| Formula | Symmetry | System | Theory | Remark | Elastic tensor component C44 [GPa] | ν_H | Longitudinal wave velocity of the polycrystalline aggregate [km s⁻¹] | Transverse wave speed c_T in a polycrystalline solid [km s⁻¹] | Θ_D (elastic) [K] |
|---|---|---|---|---|---|---|---|---|---|
| Ru2Co2Ag | I4mm | on the lattice of Ru2Co2Cu | r2SCAN meta-GGA | doubtful | 175.6 | 0.328 | 6.204 | 3.138 | 455.3 |